DD-RSH-CAM gives an interstitial Mn atom (Mnᵢ) in β-silicon nitride (remark: a lower state may be missing; this method missed its lab check) a highest thermodynamically stable charge state of 2 e.
transition-state theory on r2SCAN+rVV10 predicts that the reaction SiH3Me → SiH2Me* + H* (SiH3Me = methylsilane) on clean silicon (100) surface with p(2×2) ordering of buckled dimers (1.18 nm² cell, gas at 10 Pa) (remark: this method missed its lab check on sticking probabilities; a lower path may exist) has an Arrhenius parameter Ea for the rate constant from the adsorbed state at 250 °C of 0.27 eV, a log10 of the frequency factor for reaction of the adsorbed molecule in s⁻¹ at 250 °C of 12.3, a log10 k_fwd (k_fwd in s⁻¹, adsorbed reactant) at 250 °C of 9.6, a log10 kr (reverse reaction, kr in s⁻¹) at 250 °C of -6.7 and a log10 of the probability of reaction per gas-surface collision at 250 °C of -1.1.
PBE0-D3(BJ)//ωB97X-D3(BJ) gives the gas-phase dissociative ionization e⁻ + TiCpF → TiF + Cp⁺ + 2 e⁻ (remark: not checked against measurements) a thermodynamic threshold energy at 0 K of 12.58 eV.
PBEsol ΔSCF on r2SCAN geometries gives the S-Na pair (S_O–Naᵢ) in alpha-quartz silica (charge -1, atom: Si with 3 O at 1.63 to 1.69 Å and 1 Si at 2.44 Å, part of the defect) (remark: such values missed their lab check; the frozen core may make Si's shifts 10 to 20% too large) a Si 2p binding energy shift with respect to the pristine bulk of -2.15 eV.
transition-state theory on r2SCAN+rVV10 predicts that the reaction Ru(tmm)(CO)3 → Ru(tmm)(CO)2* + CO* (Ru(tmm)(CO)3 = tricarbonyl(trimethylenemethane)ruthenium) at a full inhibitor layer of trichloro(propyl)silane (bound by Si(nPr)Cl3 → SiC3H7Cl2* + Cl*; 2.0 per nm²) on bare Cu(111) surface (1.48 nm² cell, gas at 10 Pa) (remark: not checked against measurements; a spectator ligand has slipped on or left its metal; the inhibitors move aside, over an unknown barrier; the product can fall back, so it assumes a further step that takes 1 s; with estimated vibrations) has a log10(r_net / s⁻¹) per site at 150 °C, competing reactions neglected of -29.9, a log10(r_net / s⁻¹) per site at 250 °C, competing reactions neglected of -26.7 and a log10(r_net / s⁻¹) per site at 350 °C, competing reactions neglected of -24.5.
DFT-r2SCAN gives an additional Sb atom in porous low-k organosilicate (SiCOH) containing two CH3 groups for every three Si (charge -1, mean over cells' lowest sites) (remark: the glass is a bond-switching model) a Bader charge on the Sb atom of -0.13 e and a total magnetic moment of 0 Bohr magnetons.
one-shot HSE06 on r2SCAN+rVV10 orbitals and geometries gives a free-standing HfO₂ slab (parent phase: tetragonal P42/nmc, orientation: (101), cation layers: 5) (indexed on a 3.6 × 3.6 × 5.2 Å cell, with 4 × (O replaced by 2 F) on each face per 45 Å² cell) (remark: not checked against measurements; it may have no barrier to the lower form; only metastable; the k-mesh can miss a band edge) an E_vac − E_VBM averaged over both surfaces of 10.51 eV, a χ (mean of both faces) of 3.95 eV and a theoretical energy gap (counting any surface states) of 6.55 eV.
DFT-PBEsol predicts that Y,Ta-codoped polar orthorhombic HfO₂ (Pca2₁) with 6.25% Y and 6.25% Ta on the cation sites (stress-free, one quasi-random Hf28Y2Ta2O64 cell, uniform polarization reversal through the tetragonal structure) (remark: the same calculation in r2SCAN+rVV10 missed its lab check; real films switch at far lower fields) has a forward intrinsic coercive field (maximum-slope estimate from the switching path) of 16.2 MV/cm and a backward intrinsic coercive field (maximum-slope estimate from the switching path) of 16.9 MV/cm.